DFT results

PET-OMat-S+D3(BJ) (machine-learned potential) run on Sc2InAlN4 (space group P2/m), neutral Sc-on-In antisite, 32-atom cell, from the pure elements finished: formation energy = -4.74 eV
PBE run on (110) FePt2Ni surface (space group P4/mmm), t_film = 7.7 Å finished: surface energy = 2.05 J/m2
r2SCAN+D3(BJ) run on CdCl2 (space group R-3m), 2D form, 2L finished: mean distance to the nearest neighbour = 2.643 Å, height between the outermost atoms = 8.780 Å, mean spacing of the layers = 5.882 Å
PBEsol run on Li3AlGa2O6 (space group C2/m) finished: calculated band gap = 1.84 eV
PBEsol run on HfTeS2, Bi_Te defect in a sheet, doped with 25% bismuth (remark: doubtful) finished: work function = 4.68 eV
PBE+D3(BJ) run on BiSbTe3 (space group R3m), 2D form, 2L finished: mean distance to the nearest neighbour = 3.051 Å, height between the outermost atoms = 17.53 Å, mean spacing of the layers = 10.07 Å
PET-OMat-S+D3(BJ) (machine-learned potential) run on Hg3AsSe3SI (space group P63mc), sheet, 2 layers finished: cleavage energy = 0.44 J/m2
HSE06 run on berndtite (SnS2) (space group P-3m1), 2D form, 2L finished: calculated band gap = 2.35 eV [experiment: SnS2 (P-3m1): band gap = 2.27 eV (monolayer)]
GLLB-SC run on (100) Cd3SeTe2 surface (space group Imm2), t_film = 6.8 Å finished: calculated smallest direct gap = 2.692 eV
SevenNet-l3i5+D3(BJ) (machine-learned potential) run on Bi2Sb2SeTe5 (space group Cm) finished: bulk modulus = 37 GPa
PBE run on GeSi2N4 (space group P21/m), Si_Ge⁰ defect, periodic cell with 28 atoms finished: calculated widest gap near the Fermi level = 3.541 eV, calculated gap between filled and empty levels = 3.541 eV
HSE06@PBE run on CdS, thin (110)-oriented layer, thickness of about 10 Å, with substitution of the outermost S by Te finished: calculated smallest direct gap = 1.632 eV
PBE+D3(BJ) run on NbWS4 (space group Cm), 2D form, 2L finished: work function = 5.92 eV
PBE run on (001) Cu2Sb-type MnAlGe surface, t_film = 5.8 Å finished: work function = 4.54 eV
r2SCAN run on SrBi2O6 (space group P-31m), (11-20) surface, 11.1 Å film finished: electron affinity = 5.94 eV
PET-MAD-S 1.6 (machine-learned potential) run on (11-20) VSiC2 surface (space group P3m1), t_film = 7.8 Å finished: surface energy = 2.42 J/m2
LDA run on InGaS2 (space group R3m), 2D form, layer number N = 1 (remark: doubtful) finished: ionization potential = 6.66 eV
PBE+D3 run on GeSi5N8 (space group I-4), V_Si⁰ defect (site 1 of 2), periodic cell with 28 atoms finished: net spin moment of the cell = 4 μB, largest spin moment on one atom = 0.787 μB
r2SCAN run on (110) SnHfO4 surface (space group I41md), t_film = 4.8 Å finished: electron affinity = 5.15 eV
LDA run on CoMg2Zn2O5 (space group Imm2) (remark: doubtful) finished: density of states within about 0.4 eV of the Fermi level = 0.321 states/eV per atom, spin polarisation near the Fermi level = -89.81 %
PBE run on Pb2ZrTiO6 (space group P4mm), Hf_Zr defect, 1-in-4 replacement finished: lattice constant a = 5.677 Å, lattice constant c = 4.393 Å, mean distance from the doped site to its 5 nearest neighbours = 2.065 Å, change in volume per atom = -0.751 %
AM05 run on TiO2 (space group Pnma), (001) surface, 18.1 Å film (remark: doubtful: it includes the strain energy of another functional's geometry) finished: surface energy = 0.86 J/m2 [experiment: TiO2 (rutile, P42/mnm): mean surface energy = 2.2 J/m² (surface enthalpy)]
SevenNet-0 (machine-learned potential) run on Mg2CdZn3O6 (space group P31m) finished: volume = 13.0 Å³/atom
PBEsol run on YNi2Si2 (space group I4/mmm), (100) surface, 3.9 Å film finished: density of states within about 0.2 eV of the Fermi level = 0.710 states/eV per atom